Simulation summary

With r2SCAN+SOC, we obtain for Lu2Au2In [P4/mbm, #127] (remark: doubtful) a density of states N(E) averaged over approximately EF ± 0.2 eV of 0.523 states/eV per atom.
Calculations on the (111) surface of Ag3ZnIn8 [Pm-3m] (11.3 Å film) with TASK (remark: doubtful) yield a density of states N(E) averaged over approximately EF ± 0.2 eV of 0.401 states/eV per atom.
Calculations on Ti3Mo5(010) surface [C2/m, #12] (thickness t = 9.0 Å) with r2SCAN yield a density of states N(E) averaged over approximately EF ± 0.2 eV of 1.037 states/eV per atom.
With BEEF-vdW, we obtain for Fe4ZnGa(110) surface [C2/m, #12] (thickness t = 14.0 Å) a density of states N(E) averaged over approximately EF ± 0.2 eV of 0.607 states/eV per atom and a maximum site-projected spin moment of 2.672 μ_B.
With N12, we obtain for TiNb4(001) surface [C2/m, #12] (thickness t = 8.3 Å) a density of states N(E) averaged over approximately EF ± 0.2 eV of 1.560 states/eV per atom.
With PBEsol, we obtain for Ga3NAsSb(010) surface [Imm2, #44] (thickness t = 9.8 Å) a density of states N(E) averaged over approximately EF ± 0.2 eV of 0.185 states/eV per atom.
With rev-vdW-DF2, we obtain for the (10-10) surface of Hf6AuAs2 [P-62m] (19.3 Å film) a density of states N(E) averaged over approximately EF ± 0.2 eV of 0.799 states/eV per atom.
Calculations on the (010) surface of Ni3Sb2As2 [P21/c] (15.9 Å film) with BLYP yield a density of states N(E) averaged over approximately EF ± 0.2 eV of 0.568 states/eV per atom.
With rev-vdW-DF2, we obtain for Ta5Se2 [I4/mmm] a density of states N(E) averaged over approximately EF ± 0.2 eV of 0.625 states/eV per atom.
Calculations on HfZr4Ag(110) surface [P4/mmm, #123] (thickness t = 4.4 Å) with PBEsol yield a density of states N(E) averaged over approximately EF ± 0.2 eV of 1.124 states/eV per atom.
Calculations on GdCuGa3(100) surface [I4mm, #107] (thickness t = 4.1 Å) with PBEsol (remark: doubtful) yield a density of states N(E) averaged over approximately EF ± 0.2 eV of 0.499 states/eV per atom.
With HSE06, we obtain for Rh2Ni(001) surface [Pmmn, #59] (thickness t = 15.5 Å) a density of states N(E) averaged over approximately EF ± 0.2 eV of 0.463 states/eV per atom, a spin polarization P close to the Fermi level of -23.56 % and a maximum site-projected spin moment of 1.316 μ_B.
With PBEsol, we obtain for a (001) film of BaSnCuSe3 (about 9 Å thick (on the ordered crystal's own axes), with S for the outermost Se) a density of states N(E) averaged over approximately EF ± 0.2 eV of 0.599 states/eV per atom.
Calculations on Be2Hf(11-20) surface [P6/mmm, #191] (thickness t = 5.6 Å) with LDA yield a density of states N(E) averaged over approximately EF ± 0.2 eV of 0.912 states/eV per atom.
With mBEEF, we obtain for TiRh2Al(100) surface [I4/mmm, #139] (thickness t = 4.1 Å) a density of states N(E) averaged over approximately EF ± 0.2 eV of 0.748 states/eV per atom.
Calculations on Sc6AgTe2(10-10) surface [P-62m, #189] (thickness t = 6.7 Å) with HSE06 yield a density of states N(E) averaged over approximately EF ± 0.2 eV of 0.795 states/eV per atom.
With mBEEF, we obtain for TaNbWSi6 [Fmm2] a density of states N(E) averaged over approximately EF ± 0.2 eV of 0.261 states/eV per atom.
With r2SCAN, we obtain for the (101) surface of UCuSb2 [P4/nmm] (3.9 Å film) (remark: doubtful: the cell isn't fully relaxed) a density of states N(E) averaged over approximately EF ± 0.2 eV of 0.467 states/eV per atom, a spin polarization P close to the Fermi level of 36.14 % and a maximum site-projected spin moment of 2.743 μ_B.
Calculations on a (001)-oriented film of IrRh2 (about 11 Å thick, with copper in place of the outermost iridium) with PBEsol yield a density of states N(E) averaged over approximately EF ± 0.2 eV of 1.367 states/eV per atom.
With r2SCAN+SOC, we obtain for the (100) surface of Ba6Mg2In [Fmmm] (12.1 Å film) a density of states N(E) averaged over approximately EF ± 0.2 eV of 1.036 states/eV per atom.
With HSE06, we obtain for the (001) surface of Pd2Zn3Al2 [C2/m] (12.6 Å film) a density of states N(E) averaged over approximately EF ± 0.2 eV of 0.247 states/eV per atom.
Calculations on the (010) surface of CoMnS3 [P21/m] (6.5 Å film) with LDA (remark: doubtful) yield a density of states N(E) averaged over approximately EF ± 0.2 eV of 0.785 states/eV per atom, a spin polarization P close to the Fermi level of -0.75 % and a maximum site-projected spin moment of 1.433 μ_B.
Calculations on Ni3Fe(0001) surface [P6_3/mmc, #194] (thickness t = 8.0 Å) with r2SCAN yield a density of states N(E) averaged over approximately EF ± 0.2 eV of 0.666 states/eV per atom, a spin polarization P close to the Fermi level of -57.18 % and a maximum site-projected spin moment of 3.250 μ_B.
With optB86b-vdW, we obtain for Y4AgZn [P4/mmm, #123] a density of states N(E) averaged over approximately EF ± 0.2 eV of 1.421 states/eV per atom.
Calculations on the (11-20) surface of CrIr [P-6m2] (6.6 Å film) with r2SCAN (remark: doubtful: the cells may be in different spin or electronic states, so their differences needn't come from the stated change) yield a density of states N(E) averaged over approximately EF ± 0.2 eV of 0.993 states/eV per atom.
Calculations on a (0001)-oriented film of V (vanadium) (film thickness ~11 Å) with vdW-DF2 yield a density of states N(E) averaged over approximately EF ± 0.2 eV of 1.510 states/eV per atom.
Calculations on the (110) surface of Ag3CuAl2 [P4mm] (6.4 Å film) with HSEsol yield a density of states N(E) averaged over approximately EF ± 0.2 eV of 0.271 states/eV per atom.
Calculations on a (10-10)-oriented film of La3In2Ge (around 9 Å in thickness, indices relative to the ordered structure's axes, outermost In exchanged for Ga) with MS-PBEl yield a density of states N(E) averaged over approximately EF ± 0.2 eV of 0.677 states/eV per atom.
With r2SCAN+rVV10, we obtain for AuAg2Sn(100) surface [I-4m2, #119] (thickness t = 6.5 Å) a density of states N(E) averaged over approximately EF ± 0.2 eV of 0.340 states/eV per atom.
Calculations on a (110)-oriented surface of Co2C (dicobalt carbide) [Pnnm, #58] (thickness t = 12.2 Å) with PBEsol yield a density of states N(E) averaged over approximately EF ± 0.2 eV of 1.055 states/eV per atom, a spin polarization P close to the Fermi level of -37.44 % and a maximum site-projected spin moment of 1.048 μ_B.
With r2SCAN+SOC, we obtain for Ca3ZnAl3Ge2 [P-62m] a density of states N(E) averaged over approximately EF ± 0.2 eV of 0.307 states/eV per atom.
With r2SCAN, we obtain for a (010)-oriented film of Cu5Sb (about 8 Å thick, with lead in place of the outermost antimony) (remark: doubtful) a density of states N(E) averaged over approximately EF ± 0.2 eV of 0.304 states/eV per atom.